{"formula": "Ge2SSe", "case": "free-standing 2D crystal, +2.4% in-plane biaxial strain", "xc": "LDA", "directional harmonic mean hole mass ⟨1/m_h*⟩⁻¹ [m0]": 0.500}
{"formula": "Rb2PbSnCl6", "sg": "P4/mmm", "xc": "PBE", "directional harmonic mean hole mass ⟨1/m_h*⟩⁻¹ [m0]": 0.154}